DD-PBE0 on HSE06 geometries run on m-HfO2, Mg on the Hf site complexed with W on the Hf site (MgHf–WHf), Q = -2, S = 1, ~C1 finished: net spin on all the Hf atoms = 0.07 electrons, net spin on all the Mg atoms = 0.00 electrons, net spin on all the O atoms = 0.44 electrons, net spin on all the W atoms = 1.49 electrons
HSE06-D3(BJ)//r2SCAN+rVV10 run on SiO2(101) surface in the α-cristobalite phase with a silanol number of 4.9 OH/nm² (single silanols), etch step (*O)2SiCl2 + Cl2(g) → (*O)SiCl3 + *OCl (Cl2 breaking the Si-O back bond; once the site has reacted with 1 HCl), simulation box with 1.63 nm² in-plane area (remark: r2SCAN+rVV10 missed its lab check on barriers; a lower path may exist) finished: activation barrier (from the adsorbed state) = 3.08 eV, transition-state energy (relative to the separated reactants) = 2.73 eV, reverse barrier = 1.45 eV, overall barrier (largest rise from any state to a later one) = 3.08 eV
DD-r2SCAN run on corundum (Al2O3), Ge on the Al site complexed with an O vacancy (GeAl–VO), spin state with total moment 1 μB for defect charge 0 and 0 μB for defect charge -1 finished: mass-weighted displacement ΔQ between the charge states (0/-1) = 1.89 amu^½ Å, largest displacement of an atom between the charge states (0/-1) = 0.25 Å
DFT-r2SCAN run on Ti3SiC2 (space group P63/mmc), Mg migration by the vacancy mechanism, on Si's site, paired with a vacancy of Si (remark: this method missed its lab check) finished: activation energy of diffusion at a fixed vacancy concentration = 1.23 eV
r2SCAN with half a core hole run on amorphous InGaZnO4 of low density (5.24 g/cm³), O atom (neighbours Ga at 1.85 Å (which has 4 O), Zn at 2.10 Å (4 O), In at 2.22 Å (5 O), In at 2.25 Å (5 O)), defect-free, quenched sample 7, 1 eV broadening, energy scale calibrated to ZnO's measured peak (remark: such values missed their lab check; a learned potential made the glass) finished: onset of the O K-edge absorption (where the cross-section reaches 0.25 Mb) = 532.16 eV, centroid of the O K-edge absorption (over 528 to 548 eV) = 538.76 eV, peak energy of the O K-edge absorption (1st of 4 peaks) = 534.1 eV, peak energy of the O K-edge absorption (2nd of 4 peaks) = 536.8 eV, peak energy of the O K-edge absorption (3rd of 4 peaks) = 539.2 eV, peak energy of the O K-edge absorption (4th of 4 peaks) = 541.4 eV
r2SCAN+rVV10 run on clean 4H-SiC(11-20) surface, O atom (in C2H5O; bonded to C, and to Si of the surface) of reacted EtOH (split into C2H5O (on Si) and H (on C)), at a coverage of 0.93/nm² (remark: other products may be lower) finished: bond length O-C = 1.42 Å, bond length O-Si (to the surface) = 1.65 Å, height above the adsorbate-free surface's top heavy atom = 1.4 Å
DFT-r2SCAN run on monoclinic O2Zr, N on the O site complexed with Y on the Zr site (NO–YZr), global-minimum configuration found for each charge state (remark: not checked against measurements) finished: lowest principal value of the elastic dipole (positive if it expands the crystal) (charge +4, Fermi level at the valence band top) = 11.7 eV, middle principal value of the elastic dipole (positive if it expands the crystal) (charge +4, Fermi level at the valence band top) = 24.8 eV, highest principal value of the elastic dipole (positive if it expands the crystal) (charge +4, Fermi level at the valence band top) = 25.7 eV
LAK ΔSCF on r2SCAN geometries run on amorphous indium gallium zinc oxide with an atomic ratio of In:Ga:Zn = 1:4:1, Zn atom (neighbours O at 2.02, 2.03, 2.06, 2.07 and 2.14 Å; nearest metal Ga at 2.72 Å), melt-quench model no. 5, without defects (remark: not checked against measurements; a learned potential made the glass) finished: core-level Zn 2p binding-energy shift (relative to its element's mean in the defect-free film) = -0.42 eV
harmonic transition-state theory on rev-vdW-DF2 run on reaction Co(acac)* → Co(CH3C(O)CC(CH3)O)* + H* on Co/Si-terminated CoSi2(110), acac: acetylacetonate (remark: this method missed its lab check on barriers; the surface itself rearranges; DFT didn't follow the whole path) finished: log10 of the forward rate constant in s⁻¹ (200 °C) = 6.7, log10 of the forward rate constant in s⁻¹ (300 °C) = 7.8, log10 of the forward rate constant in s⁻¹ (400 °C) = 8.6, log10 of the backward rate constant in s⁻¹ (300 °C, per site at unit coverages) = 6.1
PBEsol on HSE06 geometries run on wurtzite GaN (space group P6_3mc), Ge on the Ga site complexed with a N interstitial (Ge_Ga–N_i), charge +1, spin 1/2, about C1 symmetry, nucleus: Ge with 4 N at 1.80 to 1.88 Å, part of the defect, 2.66 Å from the atom with the most spin (remark: the sign means little, as η is near 1) finished: quadrupole coupling eQVzz/h of ⁷³Ge = 14.4 MHz
r2SCAN on r2SCAN+rVV10 geometries run on adsorbate-free Ta(110), C atom (in C2H4; bonded to 2 H and C, and to 2 Ta of the surface; one of 2 alike) of the adsorbed product of the step Et* → CH2=CH2* + H* (earlier: Et is adsorbed alone), at a coverage of 0.81/nm² (remark: the product may have lower forms) finished: Bader charge of C (ground state) = -0.56 e, Bader charge of C (with the core hole, counting its charge) = -1.27 e, adsorbate's gain of Bader electrons with the core hole (which overstates the charge transfer) = 0.66, range of the initial-state C 1s shifts over the like atoms (highest less lowest) = 0.06 eV
harmonic transition-state theory on RPBE//rev-vdW-DF2 run on the reaction COH* → CO* + H* on Rh(100) finished: log10 of the forward rate constant in s⁻¹ (200 °C) = 3.2, log10 of the forward rate constant in s⁻¹ (300 °C) = 4.8, log10 of the forward rate constant in s⁻¹ (400 °C) = 6.0, log10 of the backward rate constant in s⁻¹ (300 °C, per site at unit coverages) = -2.5